| Formula | Symmetry | System | Theory | Remark | Result |
|---|---|---|---|---|---|
| intermetallic PtCu3Zn4 | Pmma | Ga atom occupying a Zn lattice site (site 2 of 2), sublattice concentration 1/16 | HSE03 | - | density of states N(E) averaged over approximately EF ± 0.4 eV 0.249 states/eV per atom |
| CmSe2 | P4/nmm | Te atom occupying a Se lattice site (8-fold site), sublattice concentration 1/16 | GGA-PBEsol | doubtful | density of states N(E) averaged over approximately EF ± 0.4 eV 0.262 states/eV per atom; electron spin polarization in an energy window around EF -32.86 % |
| intermetallic RuIr3 | I4/mmm | Pt atom occupying an Ir lattice site (site 2 of 2), sublattice concentration 1/24 | r2SCAN+rVV10 | - | density of states N(E) averaged over approximately EF ± 0.4 eV 0.856 states/eV per atom |
| cobalt gold silicide (Co2AuSi4) | R-3m | - | GGA-PBEsol | - | density of states N(E) averaged over approximately EF ± 0.4 eV 0.397 states/eV per atom |